{"formula": "HfO2 on SiO2 (both amorphous)", "case": "Hf atom (bonded to 6 O at 1.92 to 2.58 Å; 2.2 Å from the defect's centre; 4.7 Å into the amorphous HfO2 from the interface) at an O vacancy (charge +2; 5.5 Å into the amorphous HfO2 from the interface) in a stack", "xc": "HSE06 ΔSCF", "remark": "atoms' shifts narrowly missed their lab check; one small model of the interface; the frozen core made Hf's shifts 21% too large in test molecules", "XPS binding-energy shift of Hf 4f from the same atom's defect-free value [eV]": 0.66}